DFT results

Compound  Case  Functional  Result
gaseous Cr(C2Me2)(CO)4  name: (2-butyne)tetracarbonylchromium  ωB97X-D3(BJ)  Cr partial atomic charge (Hirshfeld) 0.26 e; Hirshfeld charge on the 2-butyne ligand -0.03 e; lowest CO ligand charge (Hirshfeld) -0.08 e; maximum Hirshfeld partial charge among the CO ligands -0.04 e
gaseous CrO2(OH)(OiPr)  name: hydroxo(isopropoxo)dioxochromium  ωB97X-D3(BJ)  Cr partial atomic charge (Hirshfeld) 0.80 e; q_Hirshfeld of each terminal O on the central Cr -0.30 e; Hirshfeld charge on the OH ligand -0.15 e; Hirshfeld charge on the isopropoxide ligand -0.06 e
gaseous Cr(CO)5(PF3)⁻  doublet, anion of: pentacarbonyl(trifluorophosphine)chromium  ωB97X-D3(BJ)  Cr partial atomic charge (Hirshfeld) 0.13 e; lowest CO ligand charge (Hirshfeld) -0.19 e; maximum Hirshfeld partial charge among the CO ligands -0.12 e; sum of Hirshfeld atomic charges over the PF₃ ligand -0.47 e; Hirshfeld ρ_s(Cr) 0.10; Hirshfeld spin population per carbonyl ligand (minimum value) 0.00